{"formula": "CH₃CH(CH₃)OH* → CH₃CH(CH₃)O* + H* on Mo(110), 1.1 C6H5CH3 per nm² precoverage", "case": "surface cell area 1.75 nm²", "xc": "harmonic transition-state theory on RPBE//rev-vdW-DF2", "remark": "any barrier to entering the layer is left out; may be too fast, as any rise to the separated fragments isn't counted", "base-10 logarithm of the reaction probability per incident gas molecule at 300 °C, if not blocked by the layer": -6.0}
{"formula": "reaction Ru(Me-amd)2(CO)2* → Ru(CH3NC(CH3)NCH2)(Me-amd)(CO)2* + H* on Ru(10-15) precovered with 5.9 Si per nm²", "case": "1.69 nm² cell, Me-amd: N,N'-dimethylacetamidinate", "xc": "harmonic transition-state theory on RPBE//rev-vdW-DF2", "remark": "may be too fast, as any rise to the separated fragments isn't counted", "log10 of the reactive sticking coefficient at 300 °C": -18.3}
{"formula": "surface reaction RhCl(CO)₂_ads → Rh(CO)₂_ads + Cl_ads on Rh(211) with 7.5 × 10¹⁴ cm⁻² of preadsorbed CO", "case": "surface cell area 1.07 nm²", "xc": "harmonic transition-state theory on RPBE//rev-vdW-DF2", "remark": "any barrier to entering the layer is left out; may be too fast, as any rise to the separated fragments isn't counted", "base-10 logarithm of the reaction probability per incident gas molecule at 300 °C, if not blocked by the layer": -6.0}
{"formula": "step Ir(acac)3* → Ir(CH₃C(O)CC(CH₃)O)(acac)2* + H* on the (211) face of iridium precovered by 1.1 acetylacetonate adsorbates per nm²", "case": "1.82 nm² cell, acac: acetylacetonate", "xc": "harmonic transition-state theory on optB88-vdW//rev-vdW-DF2", "remark": "the same calculation in rev-vdW-DF2 missed its lab check on clean surfaces' barriers; any barrier to entering the layer is left out; may be too fast, as any rise to the separated fragments isn't counted", "base-10 logarithm of the reaction probability per incident gas molecule at 300 °C, if not blocked by the layer": 0.0}